{"compound": "Mg4In2N", "space_group": "I41/amd", "system": "(110) surface, 4.6 Å film", "method": "r²SCAN", "surface formation energy [J/m²]": 0.97}
{"compound": "CoMo2W2(010) slab", "space_group": "No. 8", "system": "6.3 Å thick layer", "method": "GGA-PBEsol", "surface formation energy [J/m²]": 3.29}
{"compound": "Al2NiSc", "system": "(001)-cut slab, thickness ~13 Å, Ga replacing the outermost Al atoms", "method": "r²SCAN", "remark": "doubtful: the average over energy may be far from the value at the Fermi level itself, and can even change the other way", "D(E) averaged from about 0.2 eV below to about 0.2 eV above E_F [states/eV per atom]": 0.544}
{"compound": "Ge2SiSn", "space_group": "No. 6", "system": "neutral germanium-on-tin antisite (Ge_Sn) (next to 3 Ge and 1 Sn), 32-atom supercell", "method": "optB88-vdW", "computed highest occupied to lowest unoccupied eigenvalue gap [eV]": 0.000}
{"compound": "Al6As3GaP4", "space_group": "No. 44", "system": "carbon at the phosphorus position (C_P) (site 2 of 2), 1 in every 8 substituted", "method": "r2SCAN-L", "computed max. energy gap near E_F [eV]": 1.327, "computed highest occupied to lowest unoccupied eigenvalue gap [eV]": 0.000}
{"compound": "GeS2 (germanium(IV) sulfide)", "space_group": "No. 43", "system": "(100)-oriented surface, 9.2 Å thick layer", "method": "r²SCAN", "CBM depth below vacuum [eV]": 3.95}
{"compound": "Ni2ScZr2(101) slab", "space_group": "No. 127", "system": "10.4 Å thick layer", "method": "GGA-PBEsol", "surface formation energy [J/m²]": 1.92}
{"compound": "Cu11Hf4Ni", "space_group": "No. 8", "method": "r²SCAN", "formation energy from the elements [eV/atom]": -0.16}
{"compound": "Co2Pd2Ni3", "space_group": "R3m", "system": "(11-20) surface, 5.1 Å film", "method": "GGA-PBEsol", "total magnetic moment per atom [μ_B/atom]": 0.92}
{"compound": "CdInPS(11-20) slab", "space_group": "No. 160", "system": "8.3 Å thick layer", "method": "HSE03", "CBM depth below vacuum [eV]": 3.85}
{"compound": "cubic CsYbBr3", "space_group": "Pm-3m", "system": "I substituting for Br, 1 in 24", "method": "HSE", "remark": "doubtful", "unit cell dimension a [angstrom]": 5.810, "mean dopant–neighbour distance over the 2 closest atoms [angstrom]": 3.039}
{"compound": "Ag5BiMg4", "space_group": "No. 123", "method": "rVV10", "remark": "doubtful", "D(E) averaged from about 0.4 eV below to about 0.4 eV above E_F [states/eV per atom]": 0.278}
{"compound": "CHf2Mg", "space_group": "No. 166", "method": "GGA-PBEsol", "D(E) averaged from about 0.4 eV below to about 0.4 eV above E_F [states/eV per atom]": 0.455}
{"compound": "GdMn2Si2(100) slab", "space_group": "No. 139", "system": "5.8 Å thick layer", "method": "HSE03", "total magnetic moment per atom [μ_B/atom]": 2.93}
{"compound": "AlO4W(010) slab", "space_group": "No. 14", "system": "9.0 Å thick layer", "method": "LDA", "D(E) averaged from about 0.2 eV below to about 0.2 eV above E_F [states/eV per atom]": 0.423}
{"compound": "O4SnV(100) slab", "space_group": "No. 109", "system": "9.8 Å thick layer", "method": "BEEF-vdW", "D(E) averaged from about 0.2 eV below to about 0.2 eV above E_F [states/eV per atom]": 0.224, "spin polarization near E_F [%]": 91.64, "max. atomic spin moment m_s [μ_B]": 1.565}
{"compound": "Al3Ga2Sb5", "space_group": "No. 119", "system": "neutral antimony interstitial (Sb_i), 30-atom supercell", "method": "HLE16", "computed highest occupied to lowest unoccupied eigenvalue gap [eV]": 0.000}
{"compound": "BaMo6Te8", "space_group": "R-3", "system": "neutral Te vacancy (4-fold site), 30-atom cell", "method": "GGA-PBEsol", "remark": "doubtful: the average over energy may be far from the value at the Fermi level itself, and can even change the other way", "D(E) averaged from about 0.4 eV below to about 0.4 eV above E_F [states/eV per atom]": 0.357}
{"compound": "Al2C2Hf3Nb(11-20) slab", "space_group": "No. 156", "system": "4.8 Å thick layer", "method": "HISS", "D(E) averaged from about 0.2 eV below to about 0.2 eV above E_F [states/eV per atom]": 0.502}
{"compound": "FrO4Rb(010) slab", "space_group": "No. 12", "system": "6.4 Å thick layer", "method": "GGA-PBEsol", "WF [eV]": 3.74}
{"compound": "AuCu4La", "space_group": "No. 216", "system": "platinum at the gold position (Pt_Au), 1 in every 4 substituted", "method": "r²SCAN", "D(E) averaged from about 0.4 eV below to about 0.4 eV above E_F [states/eV per atom]": 0.464}
{"compound": "CuNi2(001) slab", "space_group": "No. 15", "system": "6.1 Å thick layer", "method": "r2SCAN+rVV10", "total magnetic moment per atom [μ_B/atom]": 0.46}
{"compound": "GeMgO8P2", "space_group": "No. 12", "system": "neutral vacant germanium site (Vac_Ge), 48-atom supercell", "method": "r2SCAN+D3(BJ)", "total magnetization of the cell [μ_B]": 4, "max. atomic spin moment m_s [μ_B]": 0.601}
{"compound": "C2SiTi(100) slab", "space_group": "No. 115", "system": "7.9 Å thick layer", "method": "HSE12s", "valence band maximum below the vacuum level [eV]": 4.74}
{"compound": "Al4Ba2CuGa3", "space_group": "No. 115", "method": "r²SCAN", "unit cell dimension a [angstrom]": 4.481, "length of lattice vector c [angstrom]": 11.02}
{"compound": "gamma-H4IN", "system": "2D sheet, 2-layer slab", "method": "r2SCAN+SOC", "CBM depth below vacuum [eV]": 2.36}
{"compound": "Co4FeNi(11-20) slab", "space_group": "No. 156", "system": "6.1 Å thick layer", "method": "r²SCAN", "computed band gap E_g [eV]": 0.00}
{"compound": "PuRh3", "space_group": "No. 221", "system": "tin at the rhodium position (Sn_Rh), 1 in every 24 substituted", "method": "HISS", "D(E) averaged from about 0.4 eV below to about 0.4 eV above E_F [states/eV per atom]": 0.436, "spin polarization near E_F [%]": 34.37, "total magnetization of the cell [μ_B]": 20.71, "max. atomic spin moment m_s [μ_B]": 4.236}
{"compound": "Mg2CdSe2Te", "space_group": "Cmc21", "system": "(100) surface, 19.6 Å film", "method": "r²SCAN", "valence band maximum below the vacuum level [eV]": 6.10}
{"compound": "Ba2MgAu", "space_group": "P4/mmm", "method": "HSE", "remark": "doubtful: it includes the strain energy of another functional's geometry", "formation energy from the elements [eV/atom]": -0.34}
{"compound": "FeF2 (ferrous fluoride)", "space_group": "No. 205", "measured": "FeF2 (P42/mnm): ordered moment 4 μB (for Fe, 23 K)", "method": "MS0", "max. atomic spin moment m_s [μ_B]": 3.742}
{"compound": "Ir3NiZr2", "space_group": "No. 166", "method": "PET-OMat-S (machine-learned potential)", "Voigt–Reuss–Hill shear modulus [GPa]": 96.12, "isotropic Young's modulus in the Voigt–Reuss–Hill (VRH) scheme [GPa]": 251.4, "maximum phonon frequency at Γ (simulation cell) [1/cm]": 307.0, "ν (Hill average)": 0.308, "aggregate compressional wave velocity V_P [km/s]": 4.983, "v_t (polycrystal) [km/s]": 2.624}